Calculated properties

PET-OMat-S (machine-learned potential) predicts that Fe2CoMn in R3m (remark: without LO-TO splitting) has a top zone-centre optical mode of 266 cm^-1.